Computed values

We ran DFT-PBE on LaRu2P2 (I4/mmm, no. 139) and found that its electronic density of states near the Fermi level (within about 0.4 eV) is 0.511 states/eV per atom.

We ran DFT-PBE on the neutral Se self-interstitial in 2H-NbSe2 (simulation box of 24 atoms) and found that its electronic density of states near the Fermi level (within about 0.4 eV) is 0.492 states/eV per atom.

We ran DFT-PBEsol on NiZnAs2Te2 (Pmn2_1, no. 31) and found that its electronic density of states near the Fermi level (within about 0.4 eV) is 0.262 states/eV per atom.

We ran DFT-PBEsol on Hf4ZrN5 (R-3m) and found that its electronic density of states near the Fermi level (within about 0.4 eV) is 0.302 states/eV per atom.